## Si₂N₂O (space group Cmc2₁, orthorhombic), B-O pair (BSi–ON), charge -1, spin 1/2, about C1 symmetry
DFT-HSE06 results
remark: this charge is never the stable one
summed spin population Σρ(B): 0.50 electrons
summed spin population Σρ(N): 0.17 electrons
summed spin population Σρ(O): 0.14 electrons
summed spin population Σρ(Si): 0.19 electrons

## free-standing (001) slab of polar orthorhombic (Pca21) ZrO₂ with 6 cation layers, polar axis c, 1×2 cell, with 2 × (OH⁻ added on the positive face and H⁺ added on the negative face), doped with 1 Y for Zr and 1 interstitial H per 53 Å² cell, dopants in the outermost cation layer at the polarization's positive face
one-shot HSE06 on r²SCAN+rVV10 orbitals and geometries results
remark: not checked against measurements; includes a lasting rearrangement of the host; sensitive to the arrangement of H; the k-mesh can miss a band edge
IP of the P+ surface: 7.00 eV
ionization energy of the negative polar surface: 6.58 eV
E_ea (positively polarised face): 1.72 eV
E_vac − E_CBM at the negative polar face: 1.30 eV
calculated electronic band gap (counting any surface states): 5.3 eV

## reaction RuO(cymene)* → RuO* + cymene* on Ru(10-11), cymene: p-cymene
harmonic transition-state theory on optB88-vdW//rev-vdW-DF2 results
remark: the same calculation in rev-vdW-DF2 missed its lab check on barriers; an adsorbate's ring lies on the surface, and has nearly left its metal; the barrier may be far too high, as the path may not begin at the reactant's lowest pose
log10(k_1/s⁻¹), forward step, T = 200 °C: 5.3
log10(k_1/s⁻¹), forward step, T = 300 °C: 6.7
log10(k_1/s⁻¹), forward step, T = 400 °C: 7.7

## Cl/Si₀.₅Ge₀.₅(100)-(2×1) at a coverage of one Cl on each dimer atom, etch step (*Ge)(*Si)GeCl2 + H(g) → (*Si)GeHCl2 + *Ge• (H• breaking the Ge-Ge back bond; once the site has reacted with 1 Cl2), at a site with one Ge that starts bonded to Cl at 2.18, Cl at 2.27, Si at 2.44 and Ge at 2.52 Å, whose 2.52 Å bond breaks, 1.22 nm² cell
r²SCAN+rVV10 results
remark: includes the strain of a crowded layer; one random arrangement of the alloy; other bonds change too
zero-point energy correction to the reaction energy relative to the separated reactants: 0.22 eV

## reaction Ir(MeCp)(chd)* → Ir(cyclo[C(CH2)CHCHCHCH])(chd)* + H* on Ir(211), chd: 1,3-cyclohexadiene
RPBE//rev-vdW-DF2 results
remark: an adsorbate's ring lies on the surface, and has nearly left its metal
E_a from the adsorbed reactant: 1.50 eV

## gas-phase dissociative ionization e⁻ + YH(OiPr)2 → YH(OiPr)⁺ + OiPr + 2 e⁻
r²SCAN-D4//ωB97X-D3(BJ) results
remark: not checked against measurements
reaction threshold energy from thermochemistry at 0 K: 10.38 eV

## V_In near the Al₂O₃/In-terminated InP(001) interface, 1.2 Å into the InP from interface 1, the upper cation-terminated (001) face of InP against Al2O3, at a site bonded to 2 O + 2 P
DFT-HSE06 results
remark: one site in one model; a metastable level; the defect moves or rebonds away from this site; this method missed its lab check; includes rebonding
Franck–Condon (vertical) charge transition level, 0 → -1, above the InP valence band edge: 1.80 eV
E(q = -1, geometry of q = 0) − E(q = -1, relaxed geometry): 0.70 eV
configuration coordinate displacement ΔQ for the 0/-1 transition: 22.6 amu^½ Å

## uncovered (110) face of tungsten, Si atom (bonded to N and 3 C) of intact adsorbed trimethyl(pyrrolidino)silane, coverage 0.88 per nm²
r²SCAN ΔSCF on r²SCAN+rVV10 geometries results
remark: not checked against measurements; the hole is probably overscreened in this small cell
core-level Si 2p3/2 binding-energy shift (relative to Si bonded to N and 3 C in gaseous SiMe3(NC4H8), after adding the adsorbate-free surface's work function): 0.48 eV
final-state (screening) part of the Si 2p3/2 shift (relative to Si bonded to N and 3 C in gaseous SiMe3(NC4H8), after adding the adsorbate-free surface's work function): -1.72 eV

## amorphous SiO₂ with a surface OH density of 4.1 nm⁻², band of the antisymmetric Si-O stretch of OH bonded to Si (mixed with the bend of OH bonded to Si; one mode per cell) at the reacting site before the step O-H* + SiMe3Cl → O-SiMe3* + HCl, 1.5 nm² cell
DFT-PBEsol results
remark: one small patch, and a learned potential made the glass
mean bond length ⟨r⟩ of the stretching bonds: 1.620 angstrom

## Ta(NtBu)(NEt2)3 adsorbed on bare rutile SnO2(110), coverage 0.58 per nm², intact
r²SCAN+rVV10 results
remark: not checked against measurements; the gap nearly closes, so it's sensitive to the cell and method; depends on the slab's thickness
adsorption energy (negative if bound): -3.10 eV

## orthorhombic YF₃, Ca at the Y position (CaY)
r²SCAN with HSE06 band edges + a polaron self-interaction correction results
remark: such peaks were too low in GaN; this method missed its lab check on levels
emission peak energy for radiative electron capture in charge state 0: 5.40 eV

## GaP (space group F-43m, cubic), perfect screw dislocation, Burgers vector 1/2⟨110⟩, line along ⟨110⟩, lowest core structure found, dipole array with cores 19 Å apart
dielectric-dependent r²SCAN hybrid on r²SCAN geometries results
remark: the same calculation in HSE06 missed its lab check
highest occupied level relative to the bulk VBM (bulk band gap 2.35 eV): 0.14 eV

## bare β-Si3N4(0001), C atom (in C6H17N2Si; bonded to 2 H and Si, and to Si of the surface) of reacted SiMe2(NMe2)2 (split into C6H17N2Si (on N and Si) and H (on N)), coverage 0.67 per nm²
PBEsol ΔSCF on r²SCAN+rVV10 geometries results
remark: not checked against measurements; the surface is metastable, as it has a lower form; other products may be lower
C 1s core-level shift with respect to C bound to 3 H and Si in gaseous bis(dimethylamino)dimethylsilane: -0.21 eV

## amorphous In-Zn mixed oxide with a molar In-to-Zn ratio of 1:2, In atom (bonded to 6 O; 3.44 Å from the defect) at an O vacancy (charge +2; the missing O was bonded to 2 In and 2 Zn; nearest metals Zn at 1.7 Å, In at 2.2 Å, In at 2.3 Å, Zn at 2.9 Å and Zn at 3.2 Å)
DFT-r2SCAN results
remark: such values missed their lab check, which had only other elements; a learned potential made the glass
quadrupole coupling constant C_Q of ¹¹⁵In: -153 MHz
quadrupole asymmetry parameter η: 0.33

## Zn atom occupying an Ni site in amorphous Ni₅₅W₄₅, mean over sites
DFT-r2SCAN results
remark: not checked against measurements; a learned potential made the glass; only 1 site gave a value; sites were chosen for an easy hop of the host's atom
E_b(solute–V_Ni), neighbouring pair, positive for attraction: -0.32 eV

## cluster of 6 Mn atoms on Ta(110), unreacted with the surface
DFT-PBEsol results
remark: the same calculation in r2SCAN+rVV10 missed its lab check; its magnetic state differs between methods
E(heaped or upright) − E(flat-lying): 1.13 eV

## HfZrO4 (space group Pc), Ta on Hf's site next to a vacancy of O, polar orthorhombic phase, Hf and Zr in alternate (001) planes, charge -2, spin 1/2, on the O site with 1 Hf and 2 Zr at a mean 2.11 Å, about C1 symmetry, nucleus: Ta with 5 O at 2.04 to 2.38 Å and 1 Zr at 2.83 Å, part of the defect and with the most spin
DD-PBE0 on HSE06 geometries results
remark: transition-metal guests' couplings missed their lab check; much of the isotropic part may be the PAW potential's error; the PAW potential made test molecules' isotropic parts too large; the orbital term is left out, and may be large; the isotropic part lacks core polarization
isotropic hyperfine coupling constant of ¹⁸¹Ta: -157 MHz

## hydroxyl-covered m-HfO₂(-111) with terminal OH at 2.3/nm², bridging OH at 2.3/nm² and H₂O at 2.3/nm², C atom (in C4F5; bonded to 2 C and F; C-C 1.33 to 1.43 Å, C-F 1.36 Å) of reacted hexafluorobutadiene (split into F (on Hf) and C4F5 (on O)), coverage 0.76 per nm²
HSE06 ΔSCF on r²SCAN+rVV10 geometries results
remark: not checked against measurements; other products may be lower
C 1s XPS binding-energy shift vs. the C with 2 C and F neighbors in gas-phase C₄F₆: -1.95 eV

## hydroxylated α-Al2O3(0001), with 15.3 bridging OH per nm², band of the bend of OH bonded to three Al (the lower in wavenumber of 2 such; one mode per cell) at the reacting site after the step O-SiMe3* + Al2Me6 → O-Al2Me5* + SiMe4 (earlier: SiMe3(NMe2) binds at O-H and loses NMe2 as HNMe2), 1.4 nm² cell
DFT-PBEsol results
remark: not checked against measurements; the product may have lower forms; less sure, as it couples to atoms that were held; rough, from few k-points
absolute IR intensity A per cell (E ∥ surface, both directions summed): 310 km/mol

## α-Ge, substitutional Ag dopant (AgGe), at the measured lattice, charge -2, spin 1/2, about Cs symmetry, nucleus: Ge with 4 Ge at 2.45 to 2.46 Å, 4.01 Å from the atom with the most spin, mean of 2 alike
DD-PBE0 on HSE06 geometries results
remark: probably depends on the cell's size; sensitive to the k-mesh
site spin magnetisation (Voronoi-cell integration): 0.031 electrons

## aqueous [AsO3(H3SiO4)]²⁻, tetrahedral, singlet, ligand bound by 1 O, protonated at O ×3; ligand, in any protonation state: silicate
ωB97M-V/SMD//B3LYP-D4 with no outer waters results
Wiberg index of the arsenic–oxygen bond to the ligand: 0.56
smallest As–O Wiberg index among the oxo groups: 0.98
highest As–oxo Wiberg bond order: 1.08

## TiN(111) where the next N layer is entirely NH, reaction N-H* + Ta(NMe2)5 → N-Ta(NMe2)4* + HNMe2 (first ligand exchange), 0.93 nm² cell
r²SCAN+rVV10 results
remark: not checked against measurements; includes a rearrangement after desorption
desorption energy of the volatile product: -0.86 eV

## otherwise hydrogen-covered silicon(001)-2×1 with a top layer of germanium, band of the symmetric Ge-Si stretch of SiH2 bonded to two Ge (one mode per cell) at the reacting site before the step SiH2* → Si* + H2(g) (bridging the two atoms of one dimer (Ge and Ge)), 2.4 nm² cell
r²SCAN+rVV10 results
vibrational frequency in the harmonic approximation: 398 cm^-1
ν̃_harm with H replaced by ²H: 387 cm^-1

## tetragonal SrTiO₃ (space group I4/mcm, tetragonal), Al-H pair (Al_Ti–Hᵢ), charge 0, atom: O with 1 H at 0.97 Å, 1 Al at 1.95 Å, 1 Ti at 2.23 Å and 4 Sr at 2.65 to 3.00 Å, 1.0 Å from the defect
r²SCAN ΔSCF results
remark: such values missed their lab check
ΔE_B(O 1s) relative to the same site in the perfect lattice: 2.23 eV
O 1s XPS chemical shift vs. the mean of all oxygen sites in the defect-free crystal: 2.24 eV
O 1s BE shift due to initial-state effects, relative to the same lattice site in the pristine bulk: 1.08 eV
ΔE_B(O 1s) due to final-state effects (vs. the same site in the pristine host): 1.15 eV

## Cr/Rh(100), single adatom at a close-packed step
transition-state theory on r²SCAN+rVV10 with PBEsol's prefactor results
remark: this method missed its lab check on barriers; the program warned about an electronic state; functionals disagree on its spin; the slab's magnetism may be an artefact; the prefactor is assumed, and may be tenfold off
frequency per pathway of exchange descent at the step edge at 25 °C: 5e-05 s⁻¹
frequency per pathway of exchange descent at the step edge at 100 °C: 0.13 s⁻¹
frequency per pathway of exchange descent at the step edge at 250 °C: 1000 s⁻¹
frequency per pathway of exchange descent at the step edge at 400 °C: 150000 s⁻¹

## reactant complex of the gas-phase ligand exchange Ru(acac)3 + BH3 → RuH(acac)2 + BH2OC(CH3)(CHC(CH3)(O)), doublet; acac: acetylacetonate
PW6B95-D3(BJ)//ωB97X-D3(BJ) results
remark: not checked against measurements
enthalpy at 298 K with respect to the infinitely separated reactants: -77.1 kJ/mol

## amorphous InGaZnO4 with 6.9 OH per nm², reaction O-H* + O-Ta(NtBu)(NEt2)2* → (O)2Ta(NtBu)(NEt2)* + HNEt2 (later ligand exchange; following O-H* + Ta(NtBu)(NEt2)3 → O-Ta(NtBu)(NEt2)2* + HNEt2; the grafted Ta is bonded to two O of the surface), 1.16 nm² cell
r²SCAN+rVV10 results
remark: one patch of a glass that a learned potential made
R(H-N) in the transition-state geometry, new bond: 1.33 angstrom
transition-state interatomic distance of the O–H bond broken in the reaction: 1.19 angstrom
transition-state interatomic distance of the Ga–N bond broken in the reaction: 3.17 angstrom
transition-state interatomic distance of the Ta–N bond broken in the reaction: 2.13 angstrom
lower bound on the size of the imaginary frequency along the reaction coordinate at the TS: 729 cm^-1

## the reactant complex of the gas-phase ligand exchange Nb(CH3)Cl4 + Al(CH3)3 → Nb(CH3)2Cl3 + Al(CH3)2Cl, singlet
ωB97M-V//ωB97X-D3(BJ) results
remark: not checked against measurements
enthalpy at 298 K with respect to the infinitely separated reactants: -29.4 kJ/mol

## gaseous GeCl2(OMe2), name: dichloro(dimethyl ether)germanium
binary-encounter-Bethe (BEB) theory on G0W0 levels//ωB97X-D3(BJ) results
remark: not checked against measurements
total ionization cross section at an incident electron energy of 10 eV: 0.0979 Å²
total ionization cross section at an incident electron energy of 12 eV: 0.840 Å²
total ionization cross section at an incident electron energy of 15 eV: 3.19 Å²
total ionization cross section at an incident electron energy of 20 eV: 7.39 Å²
total ionization cross section at an incident electron energy of 30 eV: 13.3 Å²
total ionization cross section at an incident electron energy of 50 eV: 17.8 Å²

## Al(MeCp)Cl adsorbed on Al-terminated D023-ZrAl3(110)
RPBE//rev-vdW-DF2 results
remark: the same calculation in rev-vdW-DF2 missed its lab check
ΔE_form (ref. Al(s), CH₄(g), HCl(g), H₂(g)): 5.47 eV

## NiAl (space group Pm-3m), kink in the step along [1-11] on the (110) surface, unreconstructed, from the vicinal (10 7 -2) surface with kinks 11.6 Å apart and terraces 8.5 Å wide, the sort of kink that has 0.5 fewer Al atoms than the crystal and its terraces would have
DFT-PBEsol results
remark: not checked against measurements; not converged with the slab's thickness or the k-mesh; negative in at least one functional, perhaps from numerical error or the kinks' interaction; depends on the convention for the step's length, here its perpendicular projection
E_kink at chemical potentials midway between the pure-element limits: 712 meV

## gaseous Ni(dmae)2, name: bis(2-dimethylaminoethoxo)nickel
ωB97M-V//ωB97X-D3(BJ) results
Ni 3d contribution to the orbital occupied by the extra electron at the optimized anion geometry: 90 %
O 2p contribution to the orbital occupied by the extra electron at the optimized anion geometry: 8 %
RMS radius of the excess-electron orbital in the relaxed anion: 1.0 angstrom